Simulation summary

Compound; Symmetry; Theory; Modulus of rigidity [GPa]; Young's modulus [GPa]; Poisson's ratio (μ); Density ρ [g cm⁻³]; K [GPa]; Universal anisotropy
CrPt6Al; P4/mmm, no. 123; r²SCAN; 89.7; 239; 0.33; 17.5; 241; 0.25
Ni6GeSi; P4/mmm, no. 123; r²SCAN; 105; 273; 0.30; 8.78; 227; 0.44
Mg2Hg2OF6; Fd-3m, no. 227; r²SCAN; 39.1; 105; 0.34; 7.03; 110; 0.01
MgHfZr; P4/nmm, no. 129; r²SCAN; 37.9; 96.7; 0.28; 7.20; 71.5; 1.2